Calculated properties

[r2SCAN] alpha-Gd₂NCl₃, (110) face, top layer a half-occupied layer of Cl, then Cl, pattern: 2 of 2 that end so: mean in-plane tensile surface stress = 0.4 N/m
[r2SCAN] Sc2Ni3Si [P63/mmc], (10-12) surface, ending in Sc over 2 Ni, Sc and Ni: mean in-plane tensile surface stress = 1.6 N/m
[r2SCAN] barium iridium boride BaIr₂B₂ [I4/mmm], (001) face, top layer a half-occupied layer of Ba, then B: mean in-plane tensile surface stress = 0.5 N/m
[r2SCAN] Mg4PdAu3 [R-3m], (10-11) surface, ending in half a plane of Au over Mg, Au, Mg and Pd: mean in-plane tensile surface stress = 0.9 N/m
[r2SCAN] hafnium palladium indium antimonide Hf₂Pd₂InSb [I4̄2d], (101) face, top layer a half-occupied layer of Pd, then HfSb: mean in-plane tensile surface stress = 1.3 N/m
[r2SCAN] BaPtP [P213], (110) surface, ending in Ba over BaPtP: mean in-plane tensile surface stress = 0.6 N/m
[r2SCAN] niobium diantimonide [C2/m], (201̄) face, top layer Sb, then Sb and Nb: mean in-plane tensile surface stress = 1.3 N/m
[r2SCAN] C15 NaAu₂, (111) face, top layer a half-occupied layer of Au, then Na: mean in-plane tensile surface stress = 1.0 N/m
[r2SCAN] lanthanum iron sulfide La₂Fe₂S₅ [Cmc2₁], (100) face, top layer La₂Fe₂S₅, then La₂Fe₂S₅: mean in-plane tensile surface stress = 0.0 N/m
[r2SCAN] CsHSO4 [P21/c], (001) surface, ending in H over O: mean in-plane tensile surface stress = 0.3 N/m
[r2SCAN] NiB [Cmcm], (110) surface, ending in Ni over B: mean in-plane tensile surface stress = 1.7 N/m
[r2SCAN] holmium palladium germanide HoPd₂Ge₂ [I4/mmm], (101) face, top layer a half-occupied layer of Ho, then Pd: mean in-plane tensile surface stress = 1.0 N/m